{"compound": "reaction Ru(dmbd)* → Ru* + dmbd* on Ru(10-11)", "system": "dmbd: 2,3-dimethylbutadiene", "method": "rev-vdW-DF2", "remark": "an earlier saddle may be higher", "Ru-C separation at the saddle point for the dissociating bond [Å]": 2.87, "absolute value of the transition-state imaginary frequency, frozen slab [cm⁻¹]": 58, "q_Bader(ads) at the TS [e]": -0.45, "ZPE(TS) − ZPE(reactant state) [eV]": -0.01}
{"compound": "clean W(110)", "system": "O atom (bonded to C, and to 2 W of the surface; one of 2 alike) of intact adsorbed Mo(CO)6, at a coverage of 0.88/nm²", "method": "PBEsol ΔSCF on r2SCAN+rVV10 geometries", "remark": "its lab check passed, but had no case like this; at best metastable, as a reacted form is lower", "binding energy of the O 1s photoemission line (zero at the Fermi level, calibrated using one measured line) [eV]": 531.59}
{"compound": "the aqueous oxidation of the Ge-Si bond of GeF3-SiH3 (a cluster model of SiGe) by H2O2", "system": "3 further explicit waters, etchant at 1 mol/L, multistep oxidation", "method": "ωB97M-V/SMD//B3LYP-D4", "remark": "this method missed its lab check", "ΔEel(separated reactants → reactant complex) [kJ mol⁻¹]": -34.5, "electronic energy of the intermediate relative to the separated reactants (with the bond broken and nothing in its place) [kJ/mol]": -119.2, "electronic energy of the second transition state relative to the separated reactants (Ge-O forms, O-O breaks and H transfer) [kJ/mol]": -41.3, "electronic energy of the product complex relative to the isolated reactants [kJ mol⁻¹]": -515.8}
{"compound": "α-cristobalite SiO₂(101) surface with 4.9 single silanol groups per nm²", "system": "gain peak (mostly the symmetric C-H stretch of CH2 bonded to two C) in the infrared difference spectrum (after less before, reacting groups only, field normal to the surface, 20 cm-1 line width) of the step O-H* + Ru(EtCp)(dmpd) → O-Ru(EtCp)* + Hdmpd (dmpd = 2,4-dimethylpentadienyl), cell area 1.6 nm²", "method": "r2SCAN+rVV10", "remark": "such values missed their lab check in r2SCAN+rVV10; the product may have lower forms", "harmonic vibrational wavenumber ν̃ [cm⁻¹]": 2983}
{"compound": "a-MgAl₂O₄", "system": "reaction Mg-O + H2O → Mg-OH + H-O of one molecule with one Mg-O bond, at the bond with the most stable TS found", "method": "PBE0-D3(BJ) on r2SCAN+rVV10 geometries", "remark": "barely checked against measurements; a learned potential made the glass; probably about 0.2 eV too low, to judge by coupled cluster on molecules; the search is unsure in glasses with a metal; the molecule may have easier ways to react", "E_act with respect to the molecule's most favorable state next to the bond [eV]": 0.04}
{"compound": "Si₀.₅Ge₀.₅(100)-(2×1), with one H on each dimer atom, after replacing 3.3 H per nm² by F", "system": "reaction H(surface) + 1/2 F2(g) → F(surface) + 1/2 H2(g), 1.23 nm² surface cell", "method": "r2SCAN+rVV10", "remark": "this method missed its lab check on metals; one random arrangement of the alloy", "coverage-averaged reaction energy, 0 → this coverage [eV]": -3.84}
{"compound": "[MoF₅(H₂O)]²⁻(aq) + F⁻(aq) ⇌ [MoF₆]³⁻(aq) + H₂O", "method": "r2SCAN-D4/SMD//B3LYP-D4 with 12 explicit outer waters", "remark": "the same calculation in ωB97M-V/SMD missed its lab check; the method's mean absolute error on like measurements is 1.9 log units", "log10 of the complex formation constant at 25 °C": -1.3}
{"compound": "fragmentation Ta(NH₃)Cl₄(a) → TaCl₄(a) + NH₃(a) on (10-11)-oriented ε-TaN with nitrogen termination", "method": "rev-vdW-DF2", "remark": "this method missed its lab check", "transition-state energy relative to the adsorbed reactant [eV]": 1.04}
{"compound": "amorphous In-Ga-Zn-O (In:Ga:Zn = 1:3:6)", "system": "O atom (bonded to 1 Ga and 3 Zn; 2.64 Å from the defect) at an O vacancy holding one H (charge +1; as H on metal; the missing O was bonded to 2 Ga and 2 Zn; nearest metals Ga at 1.9 Å, Zn at 2.1 Å, Zn at 2.5 Å, Ga at 3.0 Å and Zn at 3.1 Å)", "method": "DFT-r2SCAN", "remark": "not checked against measurements; a learned potential made the glass; without the cell's charged background, about 0.2 eV higher per unit of positive charge; with the core hole its sign may differ", "initial-state contribution to the O 1s binding energy shift from the average over O atoms in the defect-free film [eV]": -0.06, "O 1s BE shift (initial state only, same atom, defective minus pristine) [eV]": -0.05}
{"compound": "Si(100)-(2×1):H surface (initially one H per dimer atom) with HCl added at a coverage of 0.8 nm⁻²", "system": "recoil ejection of SiH2 from the surface, single trajectory, recoil energy 6.438 eV, whole SiH₂ group kicked along the outward surface normal, 2 Si–Si bonds to the surface, group's Si atom 1.78 Å below the topmost atom, 1.18 nm² cell, 0 K", "method": "r2SCAN molecular dynamics", "kinetic energy of the SiH₂ centre-of-mass motion normal to the surface after 220.36 fs [eV]": 0.09}
{"compound": "amorphous Al2O3 on amorphous InGa3Zn2O8", "system": "mean line of the regular Al atoms inside the amorphous Al2O3 in a stack", "method": "HSE06 ΔSCF", "remark": "one small model of the interface", "Al 2p photoelectron binding energy Eb (from the a-InGa₃Zn₂O₈ valence-band top, scale anchored to one experimental line) [eV]": 71.70}
{"compound": "AsGeSe", "space_group": "Pnna", "system": "P_Se center", "method": "r2SCAN+rVV10 with HSE06 band edges", "remark": "this method missed its lab check", "charge-state transition level (+1/0) referenced to the VBM [eV]": 0.59, "charge-state transition level (+1/0) under the CBM [eV]": 1.68, "charge-state transition level (0/-1) referenced to the VBM [eV]": 1.08, "charge-state transition level (0/-1) under the CBM [eV]": 1.19}
{"compound": "amorphous In-Ga-Zn oxide (In:Ga:Zn = 5:1:6)", "system": "Zn atom (bonded to 4 O at 1.88 to 2.01 Å), defect-free, quenched sample 4", "method": "LAK on r2SCAN geometries", "remark": "such values missed their lab check; a learned potential made the glass", "⁶⁷Zn quadrupole coupling C_Q (eQV_zz/h) [MHz]": 17.3}
{"compound": "two-layer stack of SnSe₂ over GaSe in parallel orientation with interlayer slip from AbbA BcA to AbbA CaB", "system": "stacking written from the bottom layer up, anion sites capitalized, lattice mismatch fully accommodated by strain", "method": "DFT (LDA)", "remark": "not checked against measurements", "peak interlayer shear stress (out of AbbA BcA stacking) [MPa]": 343}
{"compound": "InGaZnO₄ quenched into the amorphous state at 3 K ps⁻¹", "system": "Ga atom (bonded to 4 O; 3.65 Å from the defect) at an O vacancy (charge 0; the missing O was bonded to 1 In and 2 Ga; nearest metals Ga at 1.5 Å, Ga at 1.7 Å, In at 2.4 Å, In at 3.2 Å and Ga at 3.6 Å)", "method": "DFT-r2SCAN", "remark": "such values missed their lab check; a learned potential made the glass", "C_Q(⁷¹Ga) [MHz]": 13.0, "asymmetry parameter η of the electric field gradient tensor": 0.58}
{"compound": "gas-phase dissociative electron attachment e⁻ + GaH3(NMe3) → GaH3⁻ + NMe3", "method": "ωB97M-V//ωB97X-D3(BJ)", "remark": "not checked against measurements", "minimum energy thermochemically required for the reaction at 0 K [eV]": 0.81}
{"compound": "P-O cleavage in PO(OH)₂-OSi(OH)₃ (cluster model of PSG, etchant: HF, solvent: water)", "system": "3 added explicit waters, c(etchant) = 1 mol/L, along the associative path", "method": "ωB97M-V/SMD//B3LYP-D4", "remark": "this method missed its lab check", "Gibbs free energy of the reactant complex relative to the separated reactants at 25 °C [kJ mol⁻¹]": -1.4, "activation free energy ΔG‡ from the isolated reactants to TS1 at 25 °C (H transfer with formation of the P-F bond) [kJ mol⁻¹]": 74.3, "free energy of the adduct intermediate relative to the isolated reactants at 25 °C [kJ mol⁻¹]": 55.6, "G(TS2) − ΣG(isolated reactants) for P–O bond breaking with 2 H transfers at 25 °C [kJ mol⁻¹]": 104.6, "free energy of the product complex with respect to the isolated reactants at 25 °C [kJ mol⁻¹]": 4.8}
{"compound": "gas-phase reaction W(NtBu)2H2 → W(NtBu)2H + H", "method": "a collision-limit estimate on ωB97M-V//PBE0-D3(BJ)", "remark": "not checked against measurements", "log10 of an upper bound on the high-pressure rate constant in s⁻¹ at 200 °C": -20.3, "log10 of an upper bound on the high-pressure rate constant in s⁻¹ at 300 °C": -13.8, "log10 of an upper bound on the high-pressure rate constant in s⁻¹ at 400 °C": -9.2}
{"compound": "antiparallel bilayer of ZrS2 on H-MoTe2 in AbA CbA stacking", "system": "stacking written from the bottom layer up, anion sites capitalized, lattice mismatch fully accommodated by strain", "method": "HSE06-D3(BJ) on r2SCAN+rVV10 geometries", "remark": "not checked against measurements", "potential step ΔV (upper minus lower vacuum) [mV]": -164.7}
{"compound": "β-N₄Si₃", "system": "Mg_Si–V_N pair, charge -1, Cs symmetry, local vibrational mode: the 2nd highest of 2, mostly of atoms other than the defect's Mg", "method": "DFT-r2SCAN", "remark": "may lie within the host's longitudinal optical band", "ω_harm [cm⁻¹]": 1179}
{"compound": "gaseous HfO(OH)⁺", "system": "singlet, cation of: hydroxooxohafnium", "method": "ωB97X-D3(BJ)", "q_Hirshfeld(Hf) [e]": 1.49, "Hirshfeld net atomic charge of the lone O substituent at the central Hf [e]": -0.40, "Hirshfeld charge on the hydroxyl group [e]": -0.09}
{"compound": "[RuF₂(OH)₂(H₂O)₂] in aqueous solution", "system": "octahedral, S = 1", "method": "B3LYP-D4/C-PCM with no outer waters", "bond length r(O-H) at the H bearing the most positive charge [Å]": 0.973, "ZPE correction [kJ mol⁻¹]": 217.3, "number of atoms directly bonded to the ruthenium atom": 6}
{"compound": "indium gallium oxide (amorphous, 1 In per 5 Ga)", "system": "Ga atom (bonded to 4 O; 3.40 Å from the defect) at an O vacancy (charge +2; the missing O was bonded to 1 In and 2 Ga; nearest metals Ga at 2.0 Å, In at 2.4 Å, Ga at 2.5 Å, Ga at 3.4 Å and Ga at 3.7 Å)", "method": "DFT-r2SCAN", "remark": "such values missed their lab check; a learned potential made the glass; the structure isn't a minimum in HSE06; includes a lasting rearrangement of the glass", "C_Q(⁷¹Ga) [MHz]": 12.4, "asymmetry parameter η of the electric field gradient tensor": 0.82}
{"compound": "OH-covered 4H-SiC (0001) face (one OH per topmost silicon atom)", "system": "O atom (in ClMoO2; bonded to Mo; accepting an H bond from O; one of 2 alike) of the adsorbed product of the step O-H* + MoO2Cl2 → O-MoO2Cl* + HCl, at a coverage of 1.02/nm²", "method": "HSE06 ΔSCF on r2SCAN+rVV10 geometries", "remark": "its lab check passed, but had no case like this; an idealized termination; the product may have lower forms; less sure, as electrons probably drifted into a level that the hole pulls down", "O 1s core-electron binding energy (CEBE) from the adsorbate-free substrate's vacuum level on a scale anchored to one measured line [eV]": 535.44}
{"compound": "β-Ga2O3", "space_group": "C2/m", "system": "C on O's site next to C on O's site, charge -1, spin 1/2, on the O site with 3 Ga at a mean 1.87 Å and the O site with 3 Ga at a mean 1.87 Å, about C2h symmetry", "method": "PBEsol on HSE06 geometries", "combined contribution of all carbon atoms to the net spin magnetisation [electrons]": 0.53, "combined contribution of all gallium atoms to the net spin magnetisation [electrons]": 0.27, "combined contribution of all oxygen atoms to the net spin magnetisation [electrons]": 0.20}
{"compound": "antipolar Pbca phase of Hf₀.₅Zr₀.₅O₂", "system": "-2% biaxial strain relative to the polar phase's (111) plane, lowest-energy orientation for this phase, one Hf₁₆Zr₁₆O₆₄ SQS cell", "method": "r2SCAN+rVV10", "V per cation [Å³]": 32.57, "σ∥ (mean in-plane stress, tensile positive) [GPa]": -8.1}
{"compound": "gas-phase reaction ZrEt → Zr + Et", "method": "a collision-limit estimate on r2SCAN-D4//PBE0-D3(BJ)", "remark": "not checked against measurements; a ground state's spin is unsure; spin-orbit coupling is treated only roughly", "log10 of an upper bound on the high-pressure rate constant in s⁻¹ at 200 °C": -8.7, "log10 of an upper bound on the high-pressure rate constant in s⁻¹ at 300 °C": -4.3, "log10 of an upper bound on the high-pressure rate constant in s⁻¹ at 400 °C": -1.2}
{"compound": "interstitial hydrogen in amorphous indium gallium zinc oxide (In:Ga:Zn = 1:1:4)", "system": "156-atom supercell, sample 4", "method": "HISS + transition-state theory with r2SCAN prefactors", "remark": "a learned potential made the glass; the activation energy is too high, to judge by measurements", "log10 of the defect diffusion coefficient in cm²/s for charge state +1 at 100 °C": -18.2, "log10 of the defect diffusion coefficient in cm²/s for charge state +1 at 200 °C": -14.5, "log10 of the defect diffusion coefficient in cm²/s for charge state +1 at 300 °C": -12.1, "log10 of the defect diffusion coefficient in cm²/s for charge state +1 at 400 °C": -10.4}
{"compound": "amorphous In-Ga-Zn oxide (In:Ga:Zn = 4:2:3)", "system": "Zn atom (bonded to 4 O; 2.42 Å from the defect) at interstitial H (charge +1; as a hydroxyl; nearest metals Zn at 2.3 Å, Zn at 2.4 Å, In at 2.7 Å, In at 2.8 Å and Ga at 2.9 Å)", "method": "HSE06 on r2SCAN geometries", "remark": "such values missed their lab check; a learned potential made the glass; the structure isn't a minimum in HSE06; includes a lasting rearrangement of the glass", "⁶⁷Zn quadrupole coupling C_Q (eQV_zz/h) [MHz]": 13.3}
{"compound": "gaseous Ni(O2CH)", "system": "name: (formato)nickel", "method": "ωB97M-V without VV10//ωB97X-D3(BJ)", "remark": "not checked against measurements", "electronic contribution to the mean static polarizability [Å³]": 6.16}
{"compound": "gaseous W(CH3N(CH3)NH)Cl4", "method": "ωB97M-V//ωB97X-D3(BJ)", "ground-state spin multiplicity": 2}
{"compound": "the gas-phase reaction CH3NCNCH3 → CH3NC + CH3N", "method": "ωB97M(2)//PBE0-D3(BJ)", "remark": "not checked against measurements", "reaction enthalpy at 298 K [kJ mol⁻¹]": 324.4}